DFT results

When a C atom (bonded to 2 C and O) of intact adsorbed acetylacetone (enol) on bare Si0.5Ge0.5(100), with buckled dimers (p(2×2)) (coverage 0.82 per nm²) is calculated with PBEsol ΔSCF on r2SCAN+rVV10 geometries (remark: one random arrangement of the alloy; less sure, as electrons probably drifted into a level that the hole pulls down), the binding energy E$_b$ of the carbon 1s level with respect to the vacuum level of the surface without adsorbates (calibrated to one measured line) is 290.87 eV.
When a surface C atom (bonded to 3 Si, and to C of the adsorbate; 0.1 Å above the adsorbate-free surface's top heavy atom) beside intact adsorbed aniline on 4H-SiC (11-20), clean (coverage 0.93 per nm²) is calculated with PBEsol ΔSCF on r2SCAN+rVV10 geometries, the binding energy E$_b$ of the carbon 1s level with respect to the vacuum level of the surface without adsorbates (calibrated to one measured line) is 289.46 eV and the C 1s BE shift from the substrate signal is 1.36 eV.